the gas-phase dissociation GeMe3(NHMe) → GeMe2(NHMe) + CH3 | ωB97M-V//ωB97X-D3(BJ) (remark: not checked against measurements) | BDE at 0 K: 3.31 eV